{"compound": "amorphous HfO₂ (OH density 6.7 nm⁻²) bearing the surface product of Mo(C₆H₆)₂ → Mo(C₆H₆)* + C₆H₆", "system": "H2 adsorbed, 1.19 nm² cell", "method": "HSE06-D3(BJ)//r2SCAN+rVV10", "remark": "not checked against measurements; one patch of a glass that a learned potential made; the precursor's own reaction is doubtful; the reference surface relaxed to a lower form", "molecular adsorption energy (negative if bound) [eV]": -0.14}
{"compound": "pristine TiN(100)", "system": "reaction ZrCl4 → ZrCl3* + Cl* at a full inhibitor layer of aniline (bound by aniline → C6H6N* + ½ H2; 4.5 per nm²), 1.78 nm² cell, gas at 10 Pa", "method": "transition-state theory on r2SCAN+rVV10", "remark": "not checked against measurements; from a constrained structure, not a true saddle; other bonds change too; the inhibitors move aside, over an unknown barrier; the product can fall back, so it assumes a further step that takes 1 s; the top may be a constrained point on the way into the layer; with estimated vibrations", "log10 of the net rate per site in s⁻¹, ignoring competing reactions (150 °C)": -15.4, "log10 of the net rate per site in s⁻¹, ignoring competing reactions (250 °C)": -13.2, "log10 of the net rate per site in s⁻¹, ignoring competing reactions (350 °C)": -13.1}